Calculated properties

- hafnium silver nitride Hf$_{2}$Ag$_{2}$N [R-3m]: r²SCAN elastic shear modulus 58 GPa, Young's modulus (Y) 153 GPa
- sodium niobium oxide NaNbO$_{3}$ [Fd-3m]: r²SCAN elastic shear modulus 76 GPa, Young's modulus (Y) 186 GPa
- CoIr$_{2}$Ni$_{2}$OsPt$_{4}$ [P4mm]: r²SCAN elastic shear modulus 138 GPa, Young's modulus (Y) 354 GPa
- BCNdS [Cmce]: r²SCAN elastic shear modulus 80 GPa, Young's modulus (Y) 199 GPa
- indium tungsten nitride In$_{4}$W$_{6}$N$_{9}$ [P-62m]: r²SCAN+rVV10 elastic shear modulus 39 GPa, Young's modulus (Y) 105 GPa
- Pd3Te [I4/mmm]: r²SCAN elastic shear modulus 24 GPa, Young's modulus (Y) 61 GPa
- mercury cadmium zinc telluride HgCdZn$_{2}$Te$_{4}$ [I-4]: r²SCAN+rVV10 elastic shear modulus 19 GPa, Young's modulus (Y) 49 GPa
- Ag$_{7}$BiCl$_{48}$Cs$_{16}$In$_{8}$ [Fm-3m]: r²SCAN elastic shear modulus 12 GPa, Young's modulus (Y) 33 GPa